First-principles data

formula, method, remark, thermochemical threshold at 0 K [eV]
electron-induced dipolar dissociation of gaseous WClBr4 into Cl⁻ and WBr4⁺, r²SCAN-D4//ωB97X-D3(BJ), not checked against measurements, 6.91